Simulation summary

We ran r2SCAN+rVV10 on CaBaSbI in No. 166 and found that its theoretical minimum direct band gap with spin-orbit coupling is 2.06 eV.